r2SCAN predicts that La4PtSn (space group P21/m) has a ΔHf of -0.77 eV per atom.